At the OFR2 level, intermetallic Li3Ag4Au4 [Cm] (remark: doubtful: it includes the strain energy of another functional's geometry) shows an enthalpy of mixing ΔH_mix from the C2/m end members Li3Au8 and Li3Ag8 of -38.41 meV per atom. At the vdW-DF-cx level, intermetallic Li3Ag6Au2 [C2/m] (remark: doubtful: it includes the strain energy of another functional's geometry) shows an enthalpy of mixing ΔH_mix from the C2/m end members Li3Au8 and Li3Ag8 of -22.27 meV per atom.